DFT results

| crystal | system | theory | remark | quadrupole coupling eQVzz/h of ⁶⁹Ga [MHz] | net spin on the atom (in its Voronoi cell) [electrons] |
|---|---|---|---|---|---|
| β-Ga2O3 | nitrogen–hydrogen complex (N_O–H_i), charge +1, spin 1/2, on the O site with 3 Ga at a mean 1.87 Å, about C1 symmetry, nucleus: Ga with 3 O at 1.80 to 1.94 Å and 1 N at 1.87 Å, 1.87 Å from the atom with the most spin | DD-PBE0 on HSE06 geometries | this charge is never the stable one | 43.4 | -0.001 |